Q: What does PBEsol give for rhombohedral TiCrC in R3m?
A: The elastic constant C44 is -13.00 GPa.

Task: estimate the optPBE-vdW result for a substitutional Bi impurity at the vanadium site (site 1 of 3) in orthorhombic HfV3O8 in Pmmm (site fraction 1/9) (remark: doubtful: it includes the strain energy of another functional's geometry).
Answer: substitution energy 3.94 eV

Task: estimate the rev-vdW-DF2 result for monoclinic Sn5S2Se8 in C2/m.
Answer: calculated smallest direct gap 0.571 eV

Task: estimate the HSE06 result for Sr3ScIn12 in P4/mmm.
Answer: density of states within about 0.4 eV of the Fermi level 0.443 states/eV per atom

Task: estimate the PBEsol result for MnFe3Co2 in Cmmm.
Answer: bulk modulus 224 GPa

Q: What does r2SCAN+SOC give for a neutral Cu-on-In antisite in Pd4Cu3In2 in C2/m (36-atom cell)?
A: The density of states within about 0.4 eV of the Fermi level is 0.372 states/eV per atom.

Q: What does optB88-vdW give for a substitutional Sb impurity at the S site in tetragonal BaLa2S4 in I-42d (site fraction 1/16) (remark: doubtful: the moment doesn't fit the electron count, so bands are partly filled on this k-mesh)?
A: The net spin moment of the cell is 0.776 μB and the largest spin moment on one atom is 0.304 μB.

Q: What does r²SCAN give for hexagonal HfPdNiAl in P-6m2?
A: The formation energy is -0.73 eV/atom.